With r2SCAN+rVV10, we obtain for C2H5N11O2 (P-1, triclinic) a dNN(H–N) of 1.03 Å, a dNN(O–N) of 1.22 Å, a N–N nearest-neighbor distance of 1.30 Å and a dNN(C–N) of 1.32 Å.
With r²SCAN, we obtain for κ-Hf9Mo4B a dNN(Hf–B) of 2.53 Å, a Mo–Mo nearest-neighbor distance of 2.68 Å and a dNN(Hf–Mo) of 2.86 Å.
With r²SCAN, we obtain for BaHf2CuP4 (Cmcm, orthorhombic) a dNN(Cu–P) of 2.26 Å, a dNN(Hf–P) of 2.62 Å and a dNN(Ba–P) of 3.09 Å.
With r²SCAN, we obtain for FeAu2 (C2/m, monoclinic) a Fe–Fe nearest-neighbor distance of 2.47 Å and a dNN(Fe–Au) of 2.70 Å.
With r2SCAN+rVV10, we obtain for C8H12Cl4N4S2Zn (P-1) a dNN(Zn–Cl) of 2.25 Å.
Calculations on AuClF2 (Pnna, orthorhombic) with r2SCAN+rVV10 yield a dNN(Au–F) of 1.93 Å and a dNN(Au–Cl) of 2.29 Å.
Calculations on Ni14CuZn (Amm2) with r²SCAN yield a Ni–Ni nearest-neighbor distance of 2.45 Å, a dNN(Cu–Zn) of 2.47 Å and a dNN(Ni–Zn) of 2.47 Å.
Calculations on C18H16IS8 (P-1, triclinic) with r2SCAN+rVV10 yield a dNN(C–H) of 1.08 Å, a C–C nearest-neighbor distance of 1.34 Å, a dNN(C–S) of 1.72 Å and a dNN(H–I) of 2.69 Å.